Calculated properties

r2SCAN-D4//ωB97X-D3(BJ) gives the gas-phase DEA reaction SnH3Cl + e⁻ → SnH2Cl + H⁻ (remark: not checked against measurements) a thermodynamic threshold (T = 0 K) of 2.34 eV.
r2SCAN meta-GGA predicts that a Ga atom (bonded to 4 O; 3.78 Å from the defect) at interstitial H (charge -1; as a hydroxyl; nearest metals Ga at 2.5 Å, Ga at 2.5 Å, Zn at 2.9 Å, Ga at 3.0 Å and Ga at 3.2 Å) in a-GaZnO (Ga:Zn = 2:1) (remark: such values missed their lab check; a learned potential made the glass; metals trap two of the electrons, and in HSE06 such forms are almost never as stable as charge +1; includes a lasting rearrangement of the glass) has a nuclear quadrupole coupling constant C_Q of ⁷¹Ga of 24.4 MHz and an EFG tensor asymmetry of 0.79.
B3LYP-D4/C-PCM predicts that neutral Si–O bond hydrolysis in Si(OSiH3)2(OCH3)–OSiH3 (SiO2 cluster model) in water (associative reaction in pure water with 3 more waters included explicitly) (remark: this method missed its lab check) has a free energy rise between the two structures that determine the ωB97M-V barrier (25 °C) of 91.7 kJ/mol.
B3LYP-D4/C-PCM gives the first intermediate in the aqueous cleavage of the Si-O bond of Si(OH)3-OSi(OH)3 (a cluster model of SiO2) by water (helped by NH4⁺) (3 further explicit waters, etchant at 1 mol/L, associative path; at this point: adduct) an internuclear distance of the scissile Si–O bond to the leaving group of 1.643 Å.
r2SCAN+rVV10 gives the etch step (*Si)2(*SiH)Si(OH) + HF(g) → (*Si)2SiF(OH) + *SiH2 (HF breaking the Si-Si dimer bond) on half-OH, half-H terminated Si(100)-(2×1) surface (one of each per dimer, every OH on the same side of the row) (lateral cell area of 1.18 nm²) a Si-F separation at the saddle point (bond formed in the reaction) of 2.12 Å, a Si-H separation at the saddle point (bond formed in the reaction) of 1.76 Å, a fluorine-hydrogen distance in the transition-state geometry, for the bond that breaks of 1.25 Å, a Si-Si interatomic distance at the saddle point, a bond the reaction breaks of 2.90 Å and a lower bound on ν‡, the imaginary frequency at the saddle point of 1000 cm⁻¹.
harmonic transition-state theory on RPBE//rev-vdW-DF2 gives the CH2CHCH* → CHCHCH* + H* step on the Si-terminated IrSi(011) slab (axes b < a < c) a log10(k_f/s⁻¹) at 200 °C of 7.0, a log10(k_f/s⁻¹) at 300 °C of 8.1, a log10(k_f/s⁻¹) at 400 °C of 8.9 and a log10 of the reverse rate coefficient in s⁻¹ per surface site at 300 °C, for unit coverages of the reacting species of 8.6.
rev-vdW-DF2 predicts that Nb substitutional at the Mo site of freestanding single-layer 2H-MoSe2 (remark: not checked against measurements) has an E_f(q=0), references bcc Nb and bcc Mo of -0.37 eV.
ωB97M-V//PBE0-D3(BJ) gives the gas-phase reaction HfCl4(CO) → HfCl4 + CO (remark: not checked against measurements) a ΔH_diss(298 K) of the bond of 20.3 kJ/mol, a free energy change ΔG for the reaction at 298 K, 1 bar of -18 kJ/mol, a free energy change ΔG for the reaction at 500 K, 1 bar of -46 kJ/mol and a free energy change ΔG for the reaction at 700 K, 1 bar of -73 kJ/mol.
r2SCAN meta-GGA predicts that a single layer of Ga2Se3 adopting an α-In2Se3-type lattice (biaxially strained by +4%, homogeneous polarization reversal with the lattice clamped) (remark: not checked against measurements) has a switching barrier of 8.67 meV per 5-atom cell.
r2SCAN with half a core hole gives an O atom (neighbours Zn at 1.96 Å (which has 4 O), In at 2.12 Å (5 O), In at 2.13 Å (5 O), In at 2.23 Å (5 O); 3.53 Å from the defect) at an O vacancy (charge +2; the missing O was bonded to 4 In; nearest metals In at 1.8 Å, In at 2.3 Å, In at 2.7 Å, In at 2.7 Å and In at 3.4 Å) in a-InZnO (In:Zn = 1:1) (spectrum broadened by 1 eV, photon energies calibrated using the experimental ZnO peak) (remark: not checked against measurements; a learned potential made the glass; the structure isn't a minimum in HSE06; includes a lasting rearrangement of the glass) an oxygen K-edge photoabsorption cross section at peak 1 of 2 of 1.08 Mb and an absolute height of the 2nd of 2 peaks in the oxygen K-edge absorption spectrum of 0.98 Mb.
rev-vdW-DF2 gives the reaction SiHOCH(CH2N(CH3)2)(CH3)* → dmap* + SiH* on Ni(111) (dmap: 1-dimethylamino-2-propoxide) (remark: not checked against measurements) a ΔE of reaction with adsorbates at infinite separation of 0.23 eV.
rev-vdW-DF2 gives adsorbed Ir(CH3C(O)CC(CH3)O)(C2H4)2 on the (211) surface of iridium a d(C–H) in the adsorbate of 1.19 Å, a d(Ir–O) in the adsorbate of 2.13 Å and a longest intra-adsorbate C-O bond length of 1.28 Å.
transition-state theory on optB88-vdW//r2SCAN+rVV10 (no better than guessing on published processes) gives the initial uptake of bis(ethylcyclopentadienyl)ruthenium after the inhibitor dichlorodimethylsilane (100 Pa; a layer with a one-molecule gap in each cell wherever it stays) on bare TiN(100) versus amorphous Si3N4 with 4.3 NH2 and 4.3 NH per nm² (precursor at 10 Pa) (remark: r2SCAN+rVV10 missed its lab check on sticking probabilities; first steps on ideal surfaces, not a film's selectivity; one patch of a glass that a learned potential made; the limits are for a further step that takes 1 s or no time; the slab has a lower form; this approach missed its lab check on selectivity; uptake on TiN(100) may be too high) a lower end of the estimated range of log10 of the TiN(100) versus Si3N4 uptake-rate ratio at 250 °C of 13.8, a lower end of the estimated range of log10 of the TiN(100) versus Si3N4 uptake-rate ratio at 350 °C of 11.7, an upper end of the estimated range of log10 of the TiN(100)-to-Si3N4 uptake rate ratio at 250 °C of 16.2 and an upper end of the estimated range of log10 of the TiN(100)-to-Si3N4 uptake rate ratio at 350 °C of 13.7.
harmonic transition-state theory on optB88-vdW//rev-vdW-DF2 gives cleavage of fluorine from surface-bound SiFCH3, with SiCH3 and F both staying adsorbed, on tetragonal MoSi2(112) terminated by silicon (remark: the same calculation in rev-vdW-DF2 missed its lab check on barriers) a log10(k_f/s⁻¹) at 200 °C of 5.2, a log10(k_f/s⁻¹) at 300 °C of 6.5 and a log10(k_f/s⁻¹) at 400 °C of 7.4.
r2SCAN+rVV10 gives HfO2:Sc (6.25 cat%) in the monoclinic P21/c phase with compensating V_O on 1.56% of sites (lattice-matched to the polar phase's (111) plane under -2% biaxial strain, own minimum-energy orientation, cation disorder from a single Hf30Sc2O63 SQS) (remark: not checked against measurements; the monoclinic phase is strongly distorted) a mean strain-clamped static permittivity, electronic plus ionic of 20.4, a strain-clamped static permittivity along the film normal, long axis at ~55° and twofold axis at ~55° to the normal, normal within its acute angle of 20.3, a ⟨ε_∞⟩ of 4.55, a lowest principal static dielectric constant at constant strain of 15.0, an intermediate principal value of the clamped static dielectric tensor of 19.8 and a highest principal static relative permittivity at constant strain of 26.4.
r2SCAN meta-GGA predicts that a Ga atom (bonded to 4 O; 3.76 Å from the defect) at an O vacancy (charge 0; the missing O was bonded to 1 In, 1 Ga and 2 Zn; nearest metals Ga at 1.7 Å, Zn at 1.7 Å, In at 2.6 Å, Zn at 2.8 Å and Ga at 3.7 Å) in amorphous InGaZnO4 (cooled at 3 K/ps) (remark: such values missed their lab check; a learned potential made the glass) has a nuclear quadrupole coupling constant C_Q of ⁷¹Ga of 28.0 MHz and an EFG tensor asymmetry of 0.70.
r2SCAN-D4//ωB97X-D3(BJ) gives the gas-phase dissociative ionization e⁻ + Ti(OMe)3 → Ti(OMe)2 + OCH3⁺ (rearranged) + 2 e⁻ (remark: not checked against measurements) a thermodynamic threshold (T = 0 K) of 12.00 eV.
RPBE//rev-vdW-DF2 predicts that IrBr3 (space group C2/m) (remark: not checked against measurements; has imaginary modes) has a heat of formation at 298 K from solid iridium and Br2 gas at 1 bar, with harmonic phonons of -0.233 eV/atom.
r2SCAN meta-GGA predicts that one N atom replacing one O atom in amorphous In-Ga-Zn oxide (In:Ga:Zn atomic ratio 2:1:2) (O site, original bond lengths 2.01 Å (Zn) and 2.08, 2.19, 2.24 Å (In)) (remark: a learned potential made the glass; not checked against measurements, and a related check on crystals missed; the RPA puts such levels lower in energy; one site in one model) has a (+/-) CTL below the CBM of 0.57 eV.
r2SCAN meta-GGA predicts that an O atom (bonded to 1 In and 2 Ga; 2.72 Å from the defect) at interstitial H (charge -1; as H on metal; nearest metals Ga at 1.7 Å, Ga at 1.8 Å, Ga at 2.3 Å, Ga at 2.8 Å and In at 3.3 Å) in a-InGaO (In:Ga = 1:5) (remark: not checked against measurements; a learned potential made the glass; usually not the lowest form at this charge; without the cell's charged background, about 0.2 eV higher per unit of positive charge; with the core hole its sign may differ) has an initial-state contribution to the O 1s binding energy shift from the average over O atoms in the defect-free film of 0.04 eV and an initial-state chemical shift of the O 1s XPS binding energy from the same atom's defect-free value of -0.28 eV.
r2SCAN+rVV10 gives the reaction GaCl3(g) + H* → GaCl2* + HCl(g) (exchange with a surface group; the molecule's Cl atom bonds to the surface group's H atom, and the rest of the molecule stays on the surface) at a surface N adatom on GaN (0001) growth surface, 2×2, with N adatoms and H surface coverage (1.05 nm² slab cell) a ZPE contribution to the adsorption energy of the precursor state before reaction of 0.03 eV and a zero-point vibrational contribution to the energy of reaction, from isolated reactants to isolated products of -0.13 eV.
ωB97M-V/SMD//B3LYP-D4 predicts that the second transition state in the aqueous cleavage of the Ga-O bond of Ga(OH)F(H2O)-OGa(OH)2(H2O) (a cluster model of Ga2O3) by HF (3 further explicit waters, etchant at 1 mol/L, a path on which the metal first binds the new group; at this point: Ga-O breaks) has a Ga-O Wiberg bond order (bond to the leaving group) of 0.09, an IAO partial charge of the central Ga of 1.42 e and an IAO partial charge of the leaving oxygen atom of -0.85 e.
optB88-vdW//rev-vdW-DF2 predicts that B–Br bond scission of BBr* to B* + Br* over W(110) (remark: the same calculation in rev-vdW-DF2 missed its lab check) has a barrier height from the adsorbed reactant to the transition state of 0.27 eV.
r2SCAN on r2SCAN+rVV10 geometries predicts that a Cl atom (in Cl4Si2; bonded to Si; one of 4 alike) of reacted Si2Cl6 (split into Cl4Si2 (on O) and 2 × Cl (on Mo)) on Mo(110) with one threefold-site O atom per two top-layer Mo atoms (2×1 periodicity) (surface coverage 0.89 nm⁻²) (remark: other products may be lower) has a Bader charge on Cl in the ground state of -0.74 e, a QTAIM charge of Cl in the presence of the core hole, including the hole's charge of -0.04 e, a Bader electrons gained by the adsorbate upon core-hole creation (overestimates the charge transfer) of 0.44 and a spread of the Cl 2p3/2 initial-state shifts across like atoms (highest minus lowest) of 0.07 eV.